Calculated properties

r2SCAN+rVV10 gives Ge2TeI2 [R-3m] a density of 5.51 g/cm³, an energy above competing phases of 34 meV/atom and a cohesive energy of 2.88 eV/atom.
r²SCAN gives MgRh6Sb4 [P-6m2] a density of 9.26 g/cm³, a cohesive energy of 4.41 eV/atom and a states at Fermi level of 0.45 per eV per atom.
r²SCAN gives rhombohedral Mg3AlN3 [R3m, rhombohedral] a density of 2.85 g/cm³, an energy above competing phases of 71 meV/atom and a cohesive energy of 4.35 eV/atom. Measurements on Mg3AlN3 (hexagonal) find a density of 2.8 g/cm³.
GGA-PBE gives tetragonal RhSn2 [I4/mcm, tetragonal] a density of 9.30 g/cm³, an energy above competing phases of 16 meV/atom, a cohesive energy of 4.40 eV/atom and a states at Fermi level of 0.42 per eV per atom. In the lab, RhSn2 (CoGe2 type) shows a density of 9.39 g/cm³ (low-temperature form).
r2SCAN+rVV10 predicts that KTa2Se6 [Immm] has a density of 6.98 g/cm³, an energy above competing phases of 145 meV/atom, a cohesive energy of 4.55 eV/atom and a states at Fermi level of 0.29 per eV per atom.
GGA-PBE predicts that rhombohedral Dy2Rh3Si [R-3m, rhombohedral] has a density of 10.52 g/cm³, an energy above competing phases of 3 meV/atom and a states at Fermi level of 0.53 per eV per atom.
r²SCAN gives Na2CrTe2 [Immm] a density of 3.45 g/cm³, an energy above competing phases of 132 meV/atom and a cohesive energy of 2.76 eV/atom.
r²SCAN gives ScAu2 [I4/mmm] a density of 13.27 g/cm³, an energy above competing phases of -94 meV/atom, a cohesive energy of 4.50 eV/atom and a states at Fermi level of 0.34 per eV per atom.